{"formula": "reaction Rh(acac)(cod)* + H* → Rh(cod)* + Hacac* on Rh(111) precovered with 5.1 H per nm²", "case": "1.57 nm² cell, Hacac: acetylacetone (enol), acac: acetylacetonate, cod: 1,5-cyclooctadiene", "xc": "RPBE//rev-vdW-DF2", "remark": "a lower path, on which other bonds change too, may exist", "activation barrier from the separately adsorbed reactants [eV]": 1.12}